| formula | space group | system | method | remark | result |
|---|---|---|---|---|---|
| hydroxylated monoclinic HfO2(-111), with 2.3 terminal OH and 2.3 bridging OH per nm² | - | reaction O-H* + ZrCl4 → O-ZrCl3* + HCl (first ligand exchange), 1.31 nm² cell | r2SCAN+rVV10 | other bonds change too | zero-point correction to the activation barrier (from the adsorbed state) -0.11 eV; zero-point correction to the adsorption energy before reaction 0.03 eV |
| In-Ga-Zn oxide (amorphous, 1:2:1 metal atomic ratio) | - | Zn atom (bonded to 5 O at 1.93 to 2.30 Å), no defects, quench #7 | LAK on r2SCAN geometries | such values missed their lab check; a learned potential made the glass | quadrupole coupling C_Q of ⁶⁷Zn 21.2 MHz |
| MFM capacitor at V = 0 (film: Pca21 Hf0.5Zr0.5O2 (111), both electrodes: Ru (0001)) | - | 6 cation planes thick, ordered alloy, hcp Ru strained to fit the film, abrupt single-domain model, polarization counted from cubic fluorite, with Hf in place of all the outermost cations at its top interface, polarized away from the top interface, planes counted from the interface that the polarization points away from | r2SCAN+rVV10 | not checked against measurements | out-of-plane polar cation-anion offset in cation plane 1 0.16 Å; out-of-plane polar cation-anion offset in cation plane 2 0.19 Å; out-of-plane polar cation-anion offset in cation plane 3 0.18 Å; out-of-plane polar cation-anion offset in cation plane 4 0.18 Å; out-of-plane polar cation-anion offset in cation plane 5 0.18 Å; out-of-plane polar cation-anion offset in cation plane 6 0.23 Å |
| ordered Hf0.5Zr0.5O2 | Pc, no. 7 | (Y_Zr + V_O) complex, ordered phase of the alloy, minimum-energy defect configuration at each q | DFT-r2SCAN | one charge would lose its carrier to a band; not checked against measurements | transition level above valence band (+2/+1) -0.15 eV; pressure coefficient of the transition level's height above the valence band (+2/+1) -5 meV/GPa; pressure coefficient of the transition level's depth below the conduction band (+2/+1) 18 meV/GPa |
| amorphous Al2O3 with 7.2 OH groups/nm² | - | Al atom (in C2H6Al; bonded to 2 C, and to 2 O of the surface) of the adsorbed product of the step O-H* + AlMe3 → O-AlMe2* + CH4, at a coverage of 0.90/nm² | r2SCAN ΔSCF on r2SCAN+rVV10 geometries | not checked against measurements; one small patch, and a learned potential made the glass; the surface is metastable, as it has a lower form; the product may have lower forms | core-level Al 2p3/2 binding-energy shift (relative to Al bonded to 3 C in gaseous AlMe3) -0.73 eV; initial-state part of the Al 2p3/2 shift (relative to Al bonded to 3 C in gaseous AlMe3) 0.18 eV; final-state (screening) part of the Al 2p3/2 shift (relative to Al bonded to 3 C in gaseous AlMe3) -0.91 eV |
| a-GaZnO (Ga:Zn = 1:1) | - | Ga atom (bonded to 4 O; 3.00 Å from the defect) (the lower in coupling of 2 such) at interstitial H (charge -1; as a hydroxyl; nearest metals Zn at 2.2 Å, Zn at 2.4 Å, Ga at 2.5 Å, Ga at 3.0 Å and Ga at 3.0 Å) | DFT-r2SCAN | such values missed their lab check; a learned potential made the glass; metals trap two of the electrons; includes a lasting rearrangement of the glass | quadrupole coupling C_Q of ⁷¹Ga 14.1 MHz; field-gradient asymmetry η 0.47 |
| AlN(10-10), outermost Al atoms each bonded to one NH2, outermost N atoms each bonded to one H | - | reaction N-H* + AlHMe2 → N-AlMe2* + H2 (first ligand exchange), A = 0.93 nm² per surface cell | r2SCAN+rVV10 | - | length of the new Al-N bond in the product 1.84 Å |
| amorphous InGaZnO4 | - | Ga atom (neighbours O at 1.91, 1.93, 2.05, 2.07 and 2.13 Å; H at 1.62 Å; nearest metal In at 2.97 Å; 1.62 Å from the defect) at an O vacancy with one H 3.5 Å away (charge -1; as H on metal; the missing O was bonded to 3 In and 1 Ga; the metals nearest to the vacant site are In at 1.6 Å, In at 1.8 Å, In at 2.2 Å, Zn at 3.5 Å and Ga at 3.6 Å) | HSE06 on r2SCAN geometries | such values missed their lab check; a learned potential made the glass; metals trap two of the electrons, and in HSE06 such forms are almost never as stable as charge +1; the sign means little, as η is near 1 | quadrupole coupling C_Q of ⁷¹Ga 19.5 MHz; field-gradient asymmetry η 0.94 |
| one Ne atom on free-standing graphene with one N_4V_2 centre (a divacancy whose 4 rim atoms are N) | - | - | rev-vdW-DF2 on r2SCAN+rVV10 geometries | r2SCAN+rVV10 missed its lab check on the few such cases measured | adsorption energy (in its physisorption well, negative if bound) -0.049 eV |
| a-GaZnO (Ga:Zn = 5:1) | - | O atom (bonded to 2 Ga and 2 Zn; 2.92 Å from the defect) at interstitial H (charge +1; as a hydroxyl; nearest metals Ga at 2.4 Å, Zn at 2.6 Å, Ga at 2.6 Å, Zn at 3.1 Å and Ga at 3.1 Å) | DFT-r2SCAN | not checked against measurements; a learned potential made the glass; includes a lasting rearrangement of the glass; without the cell's charged background, about 0.2 eV higher per unit of positive charge; with the core hole its sign may differ | initial-state O 1s binding-energy shift (relative to its element's mean in the defect-free film) 0.40 eV; initial-state O 1s binding-energy shift (relative to the same atom without the defect) 0.28 eV |
| Ru(0001)-p(2×2)-O (θ = 1/4, hcp sites) | - | N atom (bonded to 2 C and Hf, and to Ru of the surface; one of 2 alike) of intact adsorbed Hf(NEtMe)4, at a coverage of 0.57/nm² | RPBE ΔSCF on r2SCAN+rVV10 geometries | not checked against measurements | core-level N 1s binding-energy shift (relative to N bonded to 2 C and Hf in gaseous Hf(NEtMe)4, after adding the adsorbate-free surface's work function) 0.31 eV |
| α-cristobalite SiO2(101) with 4.9 single silanols per nm² | - | reaction O-H* + FeCp2 → O-Fe(C5H5)* + CpH (first ligand exchange), 1.63 nm² cell | ωB97M-V//r2SCAN+rVV10 | not checked against measurements | adsorption energy before reaction (negative if bound) -0.77 eV; reaction energy (from the separated reactants to the separated products) 0.61 eV; reaction energy (from the separated reactants to the separated products, at the best site found) 0.48 eV |
| In-Ga-Zn oxide (amorphous, 2:1:2 metal atomic ratio) | - | O atom (bonded to 2 In, 1 Ga and 1 Zn; 3.35 Å from the defect) at interstitial H (charge -1; as a hydroxyl; nearest metals In at 2.7 Å, Zn at 2.7 Å, Zn at 2.7 Å, Ga at 2.9 Å and Zn at 3.0 Å) | HSE06 on r2SCAN geometries | such values missed their lab check; a learned potential made the glass; metals trap two of the electrons, and in HSE06 such forms are almost never as stable as charge +1; includes a lasting rearrangement of the glass | quadrupole coupling C_Q of ¹⁷O -3.25 MHz |
| vapor-phase ligand metathesis of BBr2CH3 with Al(CH3)3 giving BBr(CH3)2 and Al(CH3)2Br | - | - | transition-state theory with Eckart tunneling on PW6B95-D3(BJ)//ωB97X-D3(BJ) | not checked against measurements; overstated, as the saddle lies below the reactants | log10 of the rate constant in cm³ molecule⁻¹ s⁻¹ (100 °C, high-pressure limit) -14.4; log10 of the rate constant in cm³ molecule⁻¹ s⁻¹ (200 °C, high-pressure limit) -14.5; log10 of the rate constant in cm³ molecule⁻¹ s⁻¹ (300 °C, high-pressure limit) -14.6; log10 of the rate constant in cm³ molecule⁻¹ s⁻¹ (400 °C, high-pressure limit) -14.6 |
| aqueous conversion of [Sn(H3SiO4)(OH)(H2O)2] (seesaw, singlet, ligand bound by 1 O, protonated at O ×3) to [Sn(H4SiO4)(OH)2(H2O)] (seesaw, singlet, ligand bound by 1 OH, protonated at O ×3 and coordinated O) | - | balanced by liquid water; ligand, in any protonation state: silicate | LC-ωPBE-D3(BJ)/SMD//B3LYP-D4 with no outer waters | not checked against measurements | standard Gibbs energy change at 25 °C 17.7 kJ/mol |
| In adatom on single-layer 1T-ZrS2 | - | - | r2SCAN+rVV10 | may depend on the cell and k-mesh | distance to the nearest S atom (at the easiest hop's saddle) 2.79 Å; height above the clean surface's outermost atom (at the easiest hop's saddle) 2.07 Å; Bader charge (at the easiest hop's saddle) 0.74 e; magnitude of its Hirshfeld spin moment (at the easiest hop's saddle) 0.00 μB |
| single HfSe2 sheet on a polar monolayer In2S3 substrate of the α-In2Se3 structure type | - | 1x1 on 1x1, misfit strain in the polar layer, difference between its polarization states, P toward HfSe2 minus P away | rev-vdW-DF2 | not checked against measurements; rough, as the gap is nearly or fully closed | change in the electrostatic potential step (vacuum above minus below) 2.833 V |
| Mo | Im-3m | ordered alloy with Cd on 1 of 16 Mo sites, neutral Mo15Cd cell of symmetry Pm-3m, in tension along [100], other stresses relaxed | DFT-PBEsol | - | true tensile stress (at 1% tensile strain) 3.06 GPa; true tensile stress (at 2.5% tensile strain) 7.30 GPa; true tensile stress (at 5% tensile strain) 13.5 GPa; true tensile stress (at 7.5% tensile strain) 18.4 GPa; true tensile stress (at 10% tensile strain) 21.5 GPa; true tensile stress (at 11.2% tensile strain) 22.1 GPa |
| β-Si3N4(0001) with 6.0 NH2 and 6.0 NH per nm² | - | reaction N-GaEt2* + N2H4 → N-GaEt(NHNH2)* + C2H6 (co-reactant's ligand exchange; following N-H* + GaEt3 → N-GaEt2* + C2H6; the grafted Ga is bonded to one N and one NH2 of the surface), 1.50 nm² cell | rev-vdW-DF2//r2SCAN+rVV10 | r2SCAN+rVV10 missed its lab check on barriers | activation barrier (from the adsorbed state) 1.66 eV; transition-state energy (relative to the separated reactants) 1.10 eV; reverse barrier (from an intermediate) 2.00 eV |
| cubic Y2O3 | Ia-3 | Ca on Y's site next to Si on Y's site, charge -1, spin 1/2, on the Y site with 6 O at a mean 2.28 Å and the Y site with 6 O at a mean 2.28 Å, about C1 symmetry, nucleus: O with 4 Y at 2.22 to 2.37 Å, 2.37 Å from the atom with the most spin | DFT-HSE06 | this charge is never the stable one | net p spin on the atom (in its PAW sphere) 0.012 electrons |
| SiHCl3 adsorbed on Si-terminated tetragonal WSi2(112) precovered with 8.0 Cl per nm² | - | 1.24 nm² cell | rev-vdW-DF2 | this method missed its lab check on clean surfaces; the surface itself rearranges; the layer rearranges into a lower form than its reference; may include a further rebuilding of the surface | adsorption energy (negative if bound) -0.40 eV; change in adsorption energy from the clean surface (positive if weaker) 0.00 eV |
| O vacancy with added NH near the interface of nitrided SiO2 on the polar faces of 4H-SiC | - | nitrided a-SiO2 on 4H-SiC(0001), Si face, interface 1, 0.9 Å into the SiO2 | DFT-HSE06 | one site in one model; a metastable level; the passivant doesn't stay bonded at the defect; this method missed its lab check | transition level above valence band of 4H-SiC (-1/-2) 2.55 eV |
| amorphous Ga2O3 | - | Ga atom (bonded to 4 O; 3.63 Å from the defect) at an O vacancy (charge 0; the missing O was bonded to 2 Ga; nearest metals Ga at 1.4 Å, Ga at 1.6 Å, Ga at 2.7 Å, Ga at 3.6 Å and Ga at 3.6 Å) | HSE06 on r2SCAN geometries | such values missed their lab check; a learned potential made the glass | quadrupole coupling C_Q of ⁷¹Ga -12.7 MHz |
| 4H-SiC | - | (B_C + Cl_C) complex, 4H polytype, charge -1, spin 1/2, on the hexagonal site of C and the quasi-cubic site of C, about C1 symmetry, nucleus: Si with 4 C at 1.88 to 1.90 Å and 1 Si at 2.65 Å, 2.65 Å from the atom with the most spin | DD-PBE0 on HSE06 geometries | - | net spin on the atom (in its Voronoi cell) 0.057 electrons |